Simulation summary

clean Ru(0001) compared with amorphous HfO2 with an OH density of 6.7 nm⁻², initial uptake of (1,3-cyclohexadiene)(p-cymene)ruthenium with no inhibitor, precursor partial pressure 10 Pa by transition-state theory on rev-vdW-DF2//r²SCAN+rVV10 (no better than guessing on published processes) (remark: this method missed its lab check on sticking probabilities; first steps on ideal surfaces, not a film's selectivity; one patch of a glass that a learned potential made; the limits are for a further step that takes 1 s or no time; this approach missed its lab check on selectivity; uptake on HfO2 may be too low; uptake on Ru(0001) may be too high) → lower bound on log10 of the ratio of uptake rates, Ru(0001) to HfO2, at 150 °C 5.8, lower bound on log10 of the ratio of uptake rates, Ru(0001) to HfO2, at 250 °C 6.0, lower bound on log10 of the ratio of uptake rates, Ru(0001) to HfO2, at 350 °C 6.1, log10(uptake rate on Ru(0001) / uptake rate on HfO2) at 150 °C, upper limit 12.7, log10(uptake rate on Ru(0001) / uptake rate on HfO2) at 250 °C, upper limit 14.2, log10(uptake rate on Ru(0001) / uptake rate on HfO2) at 350 °C, upper limit 15.1